First-principles data

RPBE ΔSCF on r²SCAN+rVV10 geometries gives a surface Co atom (bonded to H and 9 Co, and to Si of the adsorbate; 0.1 Å above the adsorbate-free surface's top heavy atom; one of 3 alike) beside reacted SiH4 (split into SiH3 (on Co) and H (on Co)) on uncovered (0001) face of cobalt (coverage 1.19 per nm²) (remark: its lab check passed, but had no case like this; other products may be lower; about the mean of a spin-split line) a core-level Co 2p3/2 binding-energy shift (relative to the substrate's own line) of 0.02 eV.
PBEsol ΔSCF on r²SCAN+rVV10 geometries predicts that a surface Co atom (bonded to 7 Si, and to Si of the adsorbate; 0.5 Å below the adsorbate-free surface's top heavy atom) beside reacted SiH2(NHtBu)2 (split into C8H21N2Si (on Co and Si) and H (on Co and Si)) on CoSi2(111) without adsorbates, its outer trilayer consisting of one Co plane between two Si planes (coverage 0.91 per nm²) (remark: its lab check passed, but had no case like this; other products may be lower) has a core-level Co 2p3/2 binding-energy shift (relative to the substrate's own line) of 0.15 eV.